Formula; Space group; Case; Theory; Remark; Result
BaMg2Pt; R3m; -; PBEsol; -; "lowest optical-branch frequency at the BZ center (negative for an imaginary mode) 55.49 1/cm; phonon-limited in-plane resistivity ρab at 300 K 28.36 μΩ-cm; phonon-limited electrical resistivity ρc at 300 K 61.50 μΩ-cm; electron-phonon coupling strength λ 0.484; electronic mean free path at T = 300 K 5.920 nm"
Na2YBiO4; P2/m; -; r²SCAN; -; "lowest optical-branch frequency at the BZ center (negative for an imaginary mode) 35.44 1/cm; relative permittivity εr (electronic contribution, averaged over directions) 4.183; direction-averaged n(0) 2.045"
molybdenum dinitride (MoN2); P6_3/mmc; +1.2% uniaxial strain parallel to [11-20]; r²SCAN; -; "lowest optical-branch frequency at the BZ center (negative for an imaginary mode) 159.0 1/cm; average κL at 300 K 116.8 W/m·K; 300 K lattice thermal conductivity (LTC) transverse to the c axis 115.6 W/m·K; κL along the c axis at 300 K 119.2 W/m·K; orientation-averaged phonon thermal conductivity at 300 K for isotopically pure material 160.4 W/m·K"
magnesium orthostannate (Mg2SnO4); Cmc2_1; at p = 5 GPa; r2SCAN+D3(BJ); -; "lowest optical-branch frequency at the BZ center (negative for an imaginary mode) -34.18 1/cm; relative permittivity εr (electronic contribution, averaged over directions) 3.484; direction-averaged n(0) 1.867"
Nb3Zn; Pm-3m; same cell size and shape as Zr3Zn; WC; -; lowest optical-branch frequency at the BZ center (negative for an imaginary mode) 134.1 1/cm
ZrMoS4; Pmmn; uniaxial [100] strain of +3.6%, laterally clamped; GFN1-xTB (tight binding); doubtful: it relaxed to a cell whose proportions differ from the given one's by over 8%; lowest optical-branch frequency at the BZ center (negative for an imaginary mode) 23.98 1/cm
Co2FeAl; Fm-3m; -1.2% uniaxial strain along [001]; PBEsol; -; lowest optical-branch frequency at the BZ center (negative for an imaginary mode) 249.0 1/cm
BaCaAu2Bi2; P-3m1; on the lattice of BaCaAu2Sb2; LDA; -; lowest optical-branch frequency at the BZ center (negative for an imaginary mode) 30.81 1/cm
Sb2SSeTe; P21/m; +2% biaxial strain in the (010) plane; r2SCAN+D3(BJ); -; lowest optical-branch frequency at the BZ center (negative for an imaginary mode) 31.10 1/cm
WTi5C4Si2; P3m1; -; SevenNet-l3i5 (machine-learned potential); -; lowest optical-branch frequency at the BZ center (negative for an imaginary mode) 58.84 1/cm
TeICl; P1; -; optPBE-vdW; -; lowest optical-branch frequency at the BZ center (negative for an imaginary mode) 22.53 1/cm
Zn2Y2Cu2As3P; Cm; (001) biaxial strain, ε = +1%; PBEsol; -; lowest optical-branch frequency at the BZ center (negative for an imaginary mode) 62.65 1/cm
CsSbTeO6; P312; -; r²SCAN; -; "lowest optical-branch frequency at the BZ center (negative for an imaginary mode) 53.61 1/cm; relative permittivity εr (electronic contribution, averaged over directions) 2.878; direction-averaged n(0) 1.697; birefringence (ne − no) -0.193"
BeHgZn2Te4; I-4; -; PET-OMat-S (machine-learned potential); -; "lowest optical-branch frequency at the BZ center (negative for an imaginary mode) 42.98 1/cm; average κL at 300 K 2.817 W/m·K; 300 K lattice thermal conductivity (LTC) transverse to the c axis 3.120 W/m·K; κL along the c axis at 300 K 2.209 W/m·K; orientation-averaged phonon thermal conductivity at 300 K for isotopically pure material 2.863 W/m·K"
KLiCu2Br4; I222; -; PBEsol; -; "lowest optical-branch frequency at the BZ center (negative for an imaginary mode) 27.09 1/cm; relative permittivity εr (electronic contribution, averaged over directions) 3.808; direction-averaged n(0) 1.951"
Na2Ga2TeSe3; C2; -; r²SCAN; -; lowest optical-branch frequency at the BZ center (negative for an imaginary mode) 50.07 1/cm